When Mg-based ZIF bearing F at ring positions 2, 4 and 5 is calculated with PBE-D3, the bulk modulus of elasticity is 3.92 GPa, the static relative permittivity is 1.87 and the calculated density is 1.03 g/cm^3.

We ran PBE-D4 on Zn ZIF with CH3 at position 2 and F at 4 and 5 and found that its bulk modulus of elasticity is 8.95 GPa, its static relative permittivity is 2.15 and its maximum cavity diameter is 10.4 Å.

When Zn-ZIF (2-Cl, 4-H, 5-H) is calculated with r2SCAN-D4, the bulk modulus of elasticity is 7.80 GPa and the maximum cavity diameter is 10.9 Å.

When chabazite-type SiO2 with 2 sulfur bridges is calculated with the DFT code (rVV10), the bulk modulus of elasticity is 30.3 GPa, the static relative permittivity is 3.14 and the binding energy of H2O is 40.0 kJ/mol.

We ran PBE-D3 on LaLa[Co(CN)6]2 at −1% strain and found that its bulk modulus of elasticity is 16.0 GPa, its binding energy of H2 is 11.8 kJ/mol and its maximum cavity diameter is 4.31 Å.

When crystalline AlY[Ir(CN)6]2 is calculated with the DFT code (rVV10), the bulk modulus of elasticity is 25.2 GPa, the binding energy of H2O is 59.8 kJ/mol and the calculated density is 2.42 g/cm^3.

When YY[Co(CN)6]2 at −1% strain is calculated with PBE-D3, the bulk modulus of elasticity is 29.1 GPa, the binding energy of H2 is 12.3 kJ/mol and the maximum cavity diameter is 4.12 Å.

When Be-ZIF (2-Cl, 4-H, 5-H) is calculated with PBE-D4, the bulk modulus of elasticity is 14.7 GPa, the n is 1.423 and the static relative permittivity is 2.21.

We ran PBE-D4 on CHA-type SiO2 with 4 CH2 bridges and found that its bulk modulus of elasticity is 24.1 GPa, its static relative permittivity is 2.99 and its binding energy of H2O is 37.2 kJ/mol.